DFT results

formula  case  theory  remark  ¹¹⁵In NMR quadrupolar coupling parameter C_Q [MHz]
a-InGaZnO4 (cooling rate 270 K/ps)  In atom (bonded to 6 O; 2.77 Å from the defect) at interstitial H (charge +1; as a hydroxyl; nearest metals Ga at 2.3 Å, Ga at 2.7 Å, Zn at 2.7 Å, In at 2.8 Å and Zn at 3.0 Å)  LAK on r²SCAN geometries  such values missed their lab check, which had only other elements; a learned potential made the glass  -199